{"compound": "perovskite SrHfS3 (101)", "method": "r2SCAN meta-GGA", "surface energy per unit area [J/m2]": 0.69}
{"compound": "BaTi2As2O (113)", "space_group": "P4/mmm, no. 123", "method": "DFT-LDA", "surface energy per unit area [J/m2]": 1.06}
{"compound": "Li3MnGa4 (114)", "space_group": "I4/mmm, no. 139", "method": "r2SCAN meta-GGA", "remark": "perhaps lowered by a distortion", "surface energy per unit area [J/m2]": 0.74}
{"compound": "Mg3Nb6O11 (01-11)", "space_group": "P-3m1, no. 164", "method": "r2SCAN+rVV10", "remark": "may be polar", "surface energy per unit area [J/m2]": 1.89}
{"compound": "SrGa2Te2Se2 (010)", "space_group": "Cccm, no. 66", "method": "r2SCAN+rVV10", "surface energy per unit area [J/m2]": 0.41}
{"compound": "Pb5Bi4 (13-2)", "space_group": "C2/m, no. 12", "method": "r2SCAN+rVV10", "surface energy per unit area [J/m2]": 0.44}
{"compound": "Nb4Ge2C (210)", "space_group": "Fd-3m, no. 227", "method": "r2SCAN meta-GGA", "surface energy per unit area [J/m2]": 2.21}
{"compound": "Hf4TaN4 (001)", "space_group": "I4/m, no. 87", "method": "DFT (PBEsol)", "surface energy per unit area [J/m2]": 1.85}
{"compound": "ScC (001)", "space_group": "Pnma, no. 62", "method": "DFT (PBEsol)", "surface energy per unit area [J/m2]": 1.99}
{"compound": "AgGaGeSe4 (110)", "space_group": "I-4, no. 82", "method": "r2SCAN+rVV10", "surface energy per unit area [J/m2]": 0.75}
{"compound": "Sc4Hf3O12", "space_group": "P-1", "system": "(01-1) surface", "method": "r2SCAN meta-GGA", "surface energy per unit area [J/m2]": 1.21}
{"compound": "Nb3Ga (100)", "space_group": "P4_2/n, no. 86", "method": "r2SCAN meta-GGA", "surface energy per unit area [J/m2]": 2.23}
{"compound": "C15 YFe2", "space_group": "Fd-3m", "system": "(331) surface", "method": "r2SCAN+rVV10", "surface energy per unit area [J/m2]": 1.75}
{"compound": "Y2CTe (10-11)", "space_group": "P6_3/mmc, no. 194", "method": "r2SCAN meta-GGA", "surface energy per unit area [J/m2]": 0.99}
{"compound": "Fe5SiB2 (110)", "space_group": "I4/mcm, no. 140", "method": "r2SCAN meta-GGA", "surface energy per unit area [J/m2]": 2.43}
{"compound": "double perovskite Cs2BiCuCl6 (100)", "space_group": "Fm-3m, no. 225", "method": "r2SCAN+rVV10", "surface energy per unit area [J/m2]": 0.32}
{"compound": "Zr5TiN6", "space_group": "P63/mcm", "system": "(21-30) surface", "method": "r2SCAN meta-GGA", "surface energy per unit area [J/m2]": 2.20}
{"compound": "L12 FeNi3 (100)", "space_group": "Pm-3m, no. 221", "method": "r2SCAN meta-GGA", "surface energy per unit area [J/m2]": 2.61}
{"compound": "B20 CoSi", "space_group": "P213", "system": "(201) surface, no spin", "method": "r2SCAN meta-GGA", "surface energy per unit area [J/m2]": 2.25}
{"compound": "Zr5O2N5 (101)", "space_group": "C2/m, no. 12", "method": "r2SCAN meta-GGA", "surface energy per unit area [J/m2]": 1.36}
{"compound": "Fe3Ni", "space_group": "Cmmm", "system": "(110) surface", "method": "r2SCAN meta-GGA", "surface energy per unit area [J/m2]": 2.54}
{"compound": "Sr4PbAs4 (111)", "space_group": "P-43n, no. 218", "method": "r2SCAN+rVV10", "remark": "may be polar", "surface energy per unit area [J/m2]": 0.79}
{"compound": "ReAlGe (101)", "space_group": "I4mm, no. 107", "method": "r2SCAN meta-GGA", "remark": "may be polar", "surface energy per unit area [J/m2]": 2.36}
{"compound": "ZrTi2 (11-20)", "space_group": "P6/mmm, no. 191", "method": "r2SCAN meta-GGA", "surface energy per unit area [J/m2]": 1.95}